Compound & Symmetry & Method & Result \\
\hline
cubic TaCo$_{4}$Ir & No. 216 & r2SCAN & number of electrons in occupied 5d states per Ta atom 4.2; occupied Ta 5d band center relative to the Fermi level -3.11 eV; number of electrons in occupied 3d states per Co atom 7.7; occupied Co 3d band center relative to the Fermi level -3.20 eV; number of electrons in occupied 5d states per Ir atom 8.0; occupied Ir 5d band center relative to the Fermi level -3.42 eV \\
monoclinic C$_{8}$H$_{10}$N$_{2}$O$_{2}$ & No. 4 & r2SCAN+rVV10 & number of electrons in occupied 2p states per N atom 3.7; occupied N 2p band center relative to the valence band maximum -5.18 eV \\
tetragonal MgPd$_{7}$As$_{2}$Te$_{2}$ & No. 139 & r2SCAN & number of electrons in occupied 4d states per Pd atom 9.3; occupied Pd 4d band center relative to the Fermi level -3.10 eV; number of electrons in occupied 4s states per As atom 1.7; occupied As 4s band center relative to the Fermi level -11.37 eV; number of electrons in occupied 4p states per As atom 3.4; occupied As 4p band center relative to the Fermi level -3.72 eV \\
trigonal Zr$_{2}$Ni$_{6}$Zn & No. 164 & r2SCAN & number of electrons in occupied 4d states per Zr atom 3.2; occupied Zr 4d band center relative to the Fermi level -2.68 eV; number of electrons in occupied 3d states per Ni atom 8.9; occupied Ni 3d band center relative to the Fermi level -2.05 eV; number of electrons in occupied 3d states per Zn atom 9.9; occupied Zn 3d band center relative to the Fermi level -7.40 eV \\
monoclinic Tl$_{3}$AlCr$_{2}$Se$_{6}$ & No. 12 & r2SCAN & number of electrons in occupied 4p states per Se atom 4.6; occupied Se 4p band center relative to the Fermi level -3.23 eV \\
orthorhombic NbSbO$_{4}$ & No. 33 & r2SCAN & number of electrons in occupied 2p states per O atom 4.9; occupied O 2p band center relative to the valence band maximum -2.96 eV \\
orthorhombic Na$_{2}$BeSe$_{2}$ & No. 72 & r2SCAN & number of electrons in occupied 4p states per Se atom 4.9; occupied Se 4p band center relative to the valence band maximum -1.63 eV \\
monoclinic Tl$_{3}$CrBr$_{6}$ & No. 14 & r2SCAN+U+rVV10 & number of electrons in occupied 6s states per Tl atom 1.9; occupied Tl 6s band center relative to the valence band maximum -3.53 eV; number of electrons in occupied 6p states per Tl atom 0.8; number of electrons in occupied 3d states per Cr atom 4.5; occupied Cr 3d band center relative to the valence band maximum -2.45 eV; number of electrons in occupied 4p states per Br atom 5.4 \\